Simulation summary

[r2SCAN+rVV10] BaAg2Se2 (space group I4/mmm): density-of-states mass of the electrons = 0.17 mₑ, electron mass in the lightest direction = 0.14 mₑ, electron mass in the heaviest direction = 0.21 mₑ, electrons' distance to the next band at their edge = 0.34 eV, density-of-states mass of the holes = 2.69 mₑ, hole mass in the lightest direction = 0.60 mₑ
[r2SCAN+D4] ScSI (space group Pmmn): density-of-states mass of the electrons = 5.70 mₑ, electrons' least distance to the next band, among the states near their edge = 0.00 eV, electron mass in the lightest direction = 0.85 mₑ, electron mass in the heaviest direction = 6.19 mₑ, electrons' distance to the next band at their edge = 0.61 eV, density-of-states mass of the holes = 0.66 mₑ
[DFT-r2SCAN] LuOI (space group P4/nmm): density-of-states mass of the electrons = 4.84 mₑ, electron mass in the lightest direction = 1.55 mₑ, electron mass in the heaviest direction = 4.89 mₑ, electrons' distance to the next band at their edge = 0.00 eV, density-of-states mass of the holes = 3.56 mₑ, hole mass in the lightest direction = 0.47 mₑ
[r2SCAN+rVV10] Tl2SeO3 (space group P-3): density-of-states mass of the electrons = 2.53 mₑ, electron mass in the lightest direction = 0.59 mₑ, electron mass in the heaviest direction = 0.95 mₑ, electrons' distance to the next band at their edge = 0.76 eV, density-of-states mass of the holes = 0.96 mₑ, hole mass in the lightest direction = 0.33 mₑ
[DFT-r2SCAN] Ca3SbN (space group R-3m): density-of-states mass of the electrons = 0.99 mₑ, electron mass in the lightest direction = 0.61 mₑ, electron mass in the heaviest direction = 0.73 mₑ, electrons' distance to the next band at their edge = 0.00 eV, density-of-states mass of the holes = 0.31 mₑ, hole mass in the lightest direction = 0.17 mₑ
[r2SCAN+rVV10] GaGeTe (space group R-3m): density-of-states mass of the electrons = 0.86 mₑ, electron mass in the lightest direction = 0.22 mₑ, electron mass in the heaviest direction = 0.24 mₑ, electrons' distance to the next band at their edge = 0.62 eV, density-of-states mass of the holes = 0.36 mₑ, hole mass in the lightest direction = 0.09 mₑ
[r2SCAN+rVV10] antifluorite Rb2Te: density-of-states mass of the electrons = 0.31 mₑ, electron mass in the lightest direction = 0.32 mₑ, electron mass in the heaviest direction = 0.32 mₑ, electrons' distance to the next band at their edge = 2.58 eV, density-of-states mass of the holes = 21.49 mₑ, hole mass in the lightest direction = 8.60 mₑ
[r2SCAN+rVV10] In2GaPS2 (space group P3m1): density-of-states mass of the electrons = 0.16 mₑ, electron mass in the lightest direction = 0.12 mₑ, electron mass in the heaviest direction = 0.20 mₑ, electrons' distance to the next band at their edge = 1.21 eV, density-of-states mass of the holes = 1.02 mₑ, hole mass in the lightest direction = 0.14 mₑ
[r2SCAN+D4] Hg2SeBr2 (space group I-4m2): density-of-states mass of the electrons = 0.15 mₑ, electrons' least distance to the next band, among the states near their edge = 2.62 eV, electron mass in the lightest direction = 0.14 mₑ, electron mass in the heaviest direction = 0.20 mₑ, electrons' distance to the next band at their edge = 2.76 eV, density-of-states mass of the holes = 1.85 mₑ
[r2SCAN+rVV10] rhombohedral BiI3: density-of-states mass of the electrons = 1.72 mₑ, electron mass in the lightest direction = 0.62 mₑ, electron mass in the heaviest direction = 2.60 mₑ, electrons' distance to the next band at their edge = 0.29 eV, density-of-states mass of the holes = 6.45 mₑ, hole mass in the lightest direction = 1.84 mₑ
[r2SCAN+rVV10] TlGe2I5 (space group I4/mcm): density-of-states mass of the electrons = 0.80 mₑ, electron mass in the lightest direction = 0.18 mₑ, electrons' distance to the next band at their edge = 0.82 eV, density-of-states mass of the holes = 2.62 mₑ, hole mass in the lightest direction = 1.05 mₑ, hole mass in the heaviest direction = 1.26 mₑ
[r2SCAN+rVV10] Cr(SH)S (space group R3m): density-of-states mass of the electrons = 2.80 mₑ, electron mass in the lightest direction = 1.05 mₑ, electron mass in the heaviest direction = 1.09 mₑ, electrons' distance to the next band at their edge = 0.90 eV, density-of-states mass of the holes = 11.48 mₑ, hole mass in the lightest direction = 2.93 mₑ
[DFT-r2SCAN] AgAuCl4 (space group C2/c): density-of-states mass of the electrons = 1.54 mₑ, electron mass in the lightest direction in r2SCAN = 0.69 mₑ, electron mass in the heaviest direction = 4.25 mₑ, electrons' distance to the next band at their edge = 0.47 eV, density-of-states mass of the holes = 1.82 mₑ, hole mass in the lightest direction = 1.20 mₑ
[DFT-r2SCAN] AgAlO2 (space group Pna2_1): density-of-states mass of the electrons = 0.391 mₑ, electron mass in the lightest direction = 0.342 mₑ, electron mass in the heaviest direction = 0.468 mₑ, electrons' distance to the next band at their edge = 3.57 eV, density-of-states mass of the holes = 5.236 mₑ, hole mass in the lightest direction = 1.956 mₑ
[DFT-r2SCAN] NaZn2GaO4 (space group Pmn2_1): density-of-states mass of the electrons = 0.28 mₑ, electron mass in the lightest direction = 0.28 mₑ, electron mass in the heaviest direction = 0.29 mₑ, electrons' distance to the next band at their edge = 4.04 eV, density-of-states mass of the holes = 2.89 mₑ, hole mass in the lightest direction = 1.65 mₑ
[r2SCAN+rVV10] Ca3PCl3 (space group Pm-3m): density-of-states mass of the electrons = 1.31 mₑ, electron mass in the lightest direction = 0.54 mₑ, electron mass in the heaviest direction = 0.54 mₑ, electrons' distance to the next band at their edge = 0.00 eV, density-of-states mass of the holes = 1.23 mₑ, hole mass in the lightest direction = 0.61 mₑ